According to r2SCAN+rVV10, the band of the Hf-N stretch of N bonded to two C and Hf (one mode per cell) at the reacting site after the step (O)2Hf(NEtMe)2* + H2O → (O)2Hf(NEtMe)(OH)* + HNEtMe (earlier: Hf(NEtMe)4 binds at O-H and loses NEtMe as HNEtMe, then the grafted group loses NEtMe as HNEtMe to another O-H) on amorphous SiO₂ with 4.1 OH/nm² (A_cell = 1.5 nm²) (remark: one small patch, and a learned potential made the glass; the product may have lower forms) has a mean internuclear distance r of the bonds taking part in the stretch of 1.998 angstrom and an axial component of the bond's Cartesian interatomic force constant of 20.4 eV/Å².